Calculated properties

Compound  Space group  System  Method  Spin population summed over all La atoms [electrons]  Spin population summed over all N atoms [electrons]  Spin population summed over all O atoms [electrons]  Spin population summed over all Si atoms [electrons]
hexagonal lanthanum sesquioxide  P-3m1  (N(O)–Si(La)) defect complex, net charge +3, electron spin 1/2, host O site with 4 bonds to La averaging 2.39 Å, symmetry close to C1  HSE  0.01  0.65  0.34  0.01